First-principles data

| formula | symmetry | functional | remark | enthalpy of formation [eV per atom] | expt. |
|---|---|---|---|---|---|
| Cd2CaCs2Te4 | C2/m | DFT-LDA | doubtful: it includes the strain energy of another functional's geometry | -0.95 | - |
| Pb4STe3 | R3m | DFT (PBEsol) | - | -0.19 | - |
| SrCaMgAsBi | Cmc21 | vdW-DF3-opt2 | - | -0.98 | - |
| HfGeS4 | I41/a | SevenNet-l3i5 (machine-learned potential) | - | -0.76 | - |
| Ag6N2O6SeS | R3 | MACE-MPA-0 (machine-learned potential) | - | -0.31 | - |
| V2Ga | I4/mmm | PET-OMAD-S (machine-learned potential) | - | -0.20 | - |
| ZnPtScMg | F-43m | PET-MAD-S 1.6 (machine-learned potential) | - | -0.78 | - |
| Ba2TaS2Se2 | I4/mmm | DFT (PBEsol) | - | -1.67 | - |
| Al2CuSi | P63/mmc | r2SCAN meta-GGA | - | 0.22 | - |
| CsAlBiH | P3m1 | DFT (PBEsol) | - | -0.28 | - |
| ordered Si0.5Sn0.5O2 | Cmmm | DFT-LDA | doubtful: it includes the strain energy of another functional's geometry | -2.43 | - |
| AlHf5C2 | P-6m2 | HSE06 hybrid DFT | doubtful: it includes the strain energy of another functional's geometry | -0.67 | - |
| In4TaHf | P4/mmm | DFT (PBEsol) | - | -0.03 | - |
| beta-Cr2N | P-31m | BLYP | doubtful: it includes the strain energy of another functional's geometry | -0.28 | formation enthalpy = -30.5 kcal/mol (298 K) |
| Be2BaSb2 | I4/mmm | r2SCAN meta-GGA | - | -0.44 | - |
| Ag2K | Imma | HSE06 hybrid DFT | - | 0.09 | - |
| Si2GeC | Cm | PET-OMat-S (machine-learned potential) | - | 0.31 | - |
| Ag3PO4 | R3c | DFT (PBEsol) | - | -1.06 | Ag3PO4 (P-43n): formation enthalpy = -988.31 kJ/mol, or -1.2804 eV/atom |
| Al6GaP3As4 | R3m | HSE06 hybrid DFT | doubtful: it includes the strain energy of another functional's geometry | -0.64 | - |
| YCd2 | Fd-3m | DFT (PBEsol) | - | -0.32 | - |
| BaIrZn3 | I4mm | DFT (PBEsol) | - | -0.14 | - |
| ZnCu2Sc3 | P4/mmm | AM05 | doubtful: it includes the strain energy of another functional's geometry | -0.28 | - |
| SnLa2SrO6 | R3 | MACE-MPA-0 (machine-learned potential) | - | -2.94 | - |
| MoW2Ta2 | I4mm | optB88-vdW | doubtful: it includes the strain energy of another functional's geometry | -0.14 | - |